TPSS run on hexagonal Hf2N6W3Zr (space group P-62m) finished: volume = 11.1 Å³/atom
SevenNet-0 (machine-learned potential) run on tetragonal AgPt5Se (space group P4/mmm) finished: lowest optical phonon at the zone centre (negative if imaginary) = -26.94 cm⁻¹
MACE-MPA-0 (machine-learned potential) run on tetragonal MnRu6Ta (space group P4/mmm) finished: lowest optical phonon at the zone centre (negative if imaginary) = 90.71 cm⁻¹
mBEEF run on rhombohedral AsCaO8PSr2 (space group R3m) finished: onset of strong absorption (10 per μm) = 6.470 eV, reflectance at 589 nm = 7.684 %, refractive index at 589 nm = 1.767, extinction coefficient at 589 nm = 0.000, refractive index at 193 nm = 2.198, extinction coefficient at 193 nm = 0.140
DFT-HSE06 run on hexagonal AsBaK (space group P-62m) finished: calculated band gap = 1.19 eV
DFT-r2SCAN run on monoclinic NiSc5 (space group C2/m), external pressure of 8 GPa finished: calculated band gap = 0.00 eV
RPA@r2SCAN run on rhombohedral As2PbS4 (space group R-3m) finished: formation energy = -0.25 eV/atom
r2SCAN+D3(BJ) run on CaSbSe2F (space group P4/nmm) finished: volume = 22.3 Å³/atom
DFT-HSE06 run on tetragonal NbPt3 (space group I4/mmm), biaxial ε∥ = +2.4%, (001) plane finished: calculated band gap = 0.00 eV
GW (G0W0@r2SCAN) run on HgGaCl4 (space group P-1), at 4 GPa finished: calculated smallest direct gap = 4.879 eV
r2SCAN+D3(BJ) run on orthorhombic LaSe5 (space group Cmcm) finished: density of states within about 0.4 eV of the Fermi level = 0.421 states/eV per atom
DFT-PBEsol run on NbSi7C8 (space group P3m1) finished: formation energy = -0.16 eV/atom
DFT-r2SCAN run on monoclinic strontium yttrium ruthenate (space group C2/m) finished: onset of strong absorption (10 per μm) = 2.306 eV, reflectance at 589 nm = 23.14 %, refractive index at 589 nm = 2.849, extinction coefficient at 589 nm = 0.110, refractive index at 193 nm = 2.165, extinction coefficient at 193 nm = 0.939
DFT-r2SCAN run on hexagonal Rh2RuSn3U3 (space group P-6) finished: volume = 21.2 Å³/atom
DFT-PBEsol run on hexagonal iron monostannide (space group P6/mmm), using the FeGe cell parameters finished: net magnetic moment = 0.58 μB/atom
DFT-PBEsol run on tetragonal Ge2Mo5V (space group P-4m2) finished: density of states within about 0.2 eV of the Fermi level = 0.503 states/eV per atom